Calculated properties

Crystal; Space group; Method; Result
TmCoGa5; No. 123; r2SCAN; "average Bader volume of Tm 14.7 Å^3; average Bader volume of Co 13.8 Å^3; average Bader volume of Ga 17.5 Å^3"
Hf2Au6Zn; No. 12; r2SCAN; "average Bader volume of Hf 12.8 Å^3; average Bader volume of Au 20.5 Å^3; average Bader volume of Zn 12.4 Å^3"